compound & space group & case & method & remark & substitutional energy [eV] \\
\hline
Sn2TiO4 & P42/mbc & Zr substituting for Sn, 1 in 8 & hybrid DFT (HSE06) & doubtful: it includes the strain energy of another functional's geometry & -2.3 \\
ordered Mg₀.₂₅Hg₀.₂₅Zn₀.₅S & I4̄2m, No. 121 & Se substituting for S (Se_S), 1-in-16 replacement & vdW-DF3-opt2 & - & 0.5 \\
CaMg2Au2 & P2/m & Ag substituting for Au, 1 in 12 & hybrid DFT (HSE06) & - & 0.9 \\
B₃ReU & P6₃/mmc, No. 194 & Zr substituting for U (Zr_U), 1-in-12 replacement & PET-OMat-S (machine-learned potential) & - & -0.1 \\
CGe₇Si₈ & Pm, No. 6 & Ga substituting for Si (Ga_Si) (site 3 of 8), 1-in-16 replacement & DFT (PBEsol) & - & 0.5 \\
As₂GeHf₆ & P31m, No. 157 & Nb substituting for Hf (Nb_Hf) (12-fold site), 1-in-18 replacement & MACE-MPA-0 (machine-learned potential) & - & 0.1 \\
chalcopyrite copper aluminium disulphide & - & Se substituting for Al (Se_Al), 1-in-8 replacement & DFT (r2SCAN) & - & 5.1 \\
Ba₂Ga₄PdPt₃ & C222, No. 21 & Sn substituting for Ga (Sn_Ga) (site 2 of 3), 1-in-12 replacement & DFT (r2SCAN) & - & 0.1 \\
hexagonal dilithium peroxide & - & Fe substituting for Li (Fe_Li) (site 1 of 2), 1-in-36 replacement & DFT (r2SCAN) & - & 3.0 \\
As₃Ca₂Rh₄Ti & P4̄m2, No. 115 & Sb substituting for As (Sb_As) (4-fold site), 1-in-9 replacement & r2SCAN+rVV10 & - & 0.4 \\
Ba₂LaO₆Ru & R3̄, No. 148 & F substituting for O (F_O), 1-in-18 replacement & hybrid DFT (HSE06) & not the ground state; doubtful: it includes the strain energy of another functional's geometry & -1.3 \\
La₅Ru₂Zn & Fmmm, No. 69 & Ba substituting for La (Ba_La) (3-fold site), 1-in-20 replacement & hybrid DFT (HSE06) & doubtful: it includes the strain energy of another functional's geometry & 0.8 \\